Task: estimate the DFT (PBEsol) result for a neutral missing Pt atom (VPt) (site 1 of 2) in D0c Pt$_3$Al (supercell of 32 atoms).
Answer: density of states N(E) averaged over approximately E$_F$ ± 0.4 eV 0.544 states/eV per atom